Computed values

Calculations on CuAl$_5$S$_8$ thiospinel with a model fitted to full electron-phonon transport (PBEsol, on bands fitted to HSE06's, with spin-orbit coupling) (remark: not converged) yield a p-type PF_max of 17 μW/(cm K²).